## intermetallic NbPt<sub>2</sub>Al<sub>5</sub> in I4/mmm
revTPSS results
remark: doubtful: it includes the strain energy of another functional's geometry
formation energy: -0.63 eV per atom

## intermetallic AgLi<sub>2</sub>AcBi<sub>2</sub> in P-3m1
r2SCAN results
formation energy: -0.70 eV per atom

## calcium copper bismuth antimonide (Ca<sub>2</sub>Cu<sub>2</sub>BiSb) in P-4m2
SevenNet-0 (machine-learned potential) results
formation energy: -0.55 eV per atom

## tantalum telluride (Ta<sub>8</sub>Te<sub>3</sub>) in R-3m
optPBE-vdW results
formation energy: 0.36 eV per atom

## intermetallic Cr<sub>4</sub>PtPd<sub>2</sub>Ni<sub>3</sub> in P4mm
MACE-MPA-0 (machine-learned potential) results
remark: not the ground state
formation energy: 0.09 eV per atom

## P<sub>2</sub>TeS<sub>8</sub> in C2/m
LDA results
remark: doubtful: it includes the strain energy of another functional's geometry
formation energy: -0.10 eV per atom

## Co2MnAl4 in I4mm
vdW-DF-cx results
remark: not the ground state; doubtful: it includes the strain energy of another functional's geometry
formation energy: -0.25 eV per atom

## ordered Hf<sub>0.25</sub>Zr<sub>1.75</sub>BN in Cm
PET-OMat-S (machine-learned potential) results
formation energy: -1.28 eV per atom